Calculations on O10SnTi2Zn2Zr in Cm with optB88-vdW (remark: doubtful: it includes the strain energy of another functional's geometry) yield a ΔE_mix vs. Cm Zn2ZrTi3O10 and Cm Zn2ZrSn3O10 of 19.96 meV/atom.